First-principles data

PaHCl (space group No. 166) by r2SCAN+rVV10 => resistivity times mean free path along worst axis 575 ×10⁻¹⁶ Ω m², spin polarisation of current -2 %